{"formula": "tetragonal B2NP", "sg": "P-4m2", "case": "+0.8% equibiaxial strain in (001)", "xc": "PBEsol", "remark": "doubtful: the gap is so narrow that the bands may be inverted", "electron effective mass m* [m_e]": 0.24}
{"formula": "rhombohedral In4AlP4Sb", "sg": "R3m", "case": "with the lattice vectors of In4AlAs4Sb", "xc": "MGGAC", "theoretical electronic band gap [eV]": 0.92}
{"formula": "hexagonal AuRh3", "sg": "P-6m2", "xc": "PET-OMat-S (machine-learned potential)", "K0 [GPa]": 197}
{"formula": "Ti3MoC2As2", "sg": "P3m1", "xc": "TM", "remark": "doubtful: it includes the strain energy of another functional's geometry", "formation energy from the elements [eV per atom]": -0.86}